Calculated properties

Compound & Space group & Case & Functional & Remark & Result \\
\hline
WNi2 & Immm & (110) surface, 8.5 Å film & HISS & - & work function Φ 5.10 eV \\
(11$\bar{2}$0)-oriented rhombohedral HInKSb surface & R3m & film thickness 6.8 Å & r2SCAN & - & conduction band minimum below the vacuum level 3.24 eV \\
Sc4Rh2CoPd & R-3m & neutral B interstitial, 32-atom cell, from the pure elements & HSE06 & doubtful: it includes the strain energy of another functional's geometry & E$_{form}$ 1.26 eV \\
Ge3Pb5 & Fmm2 & - & r2SCAN & - & density of electronic states g(E) within roughly 0.4 eV on either side of the Fermi level 0.246 states/eV per atom \\
rhombohedral SbSe$_{3}$Sn & R$\bar{3}$ & - & HSE06+D3(BJ) & - & absorption edge at α = 10 μm⁻¹ 1.555 eV; reflectance at 589 nm 39.77 %; index of refraction at 589 nm 4.165; optical constant k at λ = 589 nm 0.991; index of refraction at 193 nm 1.431; optical constant k at λ = 193 nm 1.902 \\
triclinic Al$_{3}$Cu$_{3}$Pt$_{4}$ & P1 & neutral Pt-site vacancy (VPt) (next to 3 Al, 5 Cu and 3 Pt), 30 atoms per supercell & HISS & - & density of electronic states g(E) within roughly 0.4 eV on either side of the Fermi level 0.281 states/eV per atom \\
rhombohedral ordered InP$_{0.5}$As$_{0.5}$ & R3m & - & HSE06 & - & theoretical largest energy gap near the Fermi level 0.759 eV; theoretical HOMO-LUMO gap 0.759 eV \\
(110)-oriented orthorhombic Al$_{3}$Pt surface & Pnma & film thickness 7.6 Å & r2SCAN & - & theoretical energy band gap 0.00 eV \\
(110)-oriented tetragonal CuLaY$_{2}$ surface & P4/mmm & film thickness 7.4 Å & r2SCAN & - & density of electronic states g(E) within roughly 0.2 eV on either side of the Fermi level 1.384 states/eV per atom \\
monoclinic sodium tellurite & P2$_{1}$/c & S atom occupying an O lattice site (SO) (site 3 of 3), 1 out of 24 & B3LYP & - & theoretical largest energy gap near the Fermi level 4.742 eV; theoretical HOMO-LUMO gap 4.742 eV \\
cubic ordered TaPtAl$_{0.25}$In$_{0.75}$ & P$\bar{4}$3m & - & HSE06 & - & theoretical energy band gap 1.46 eV \\
PdAu4In & - & (100) film, about 9 Å thick (on the ordered crystal's own axes), with Ni for the outermost Au & PBEsol & doubtful & density of electronic states g(E) within roughly 0.2 eV on either side of the Fermi level 1.024 states/eV per atom \\